First-principles data

| crystal | symmetry | method | result |
|---|---|---|---|
| CrPd₂Ag | P4/mmm | DFT-PBEsol | magnetic moment per atom 0.85 μ_B/atom |
| SrAs | Immm | DFT-PBEsol | calculated VBM–CBM gap 0.00 eV |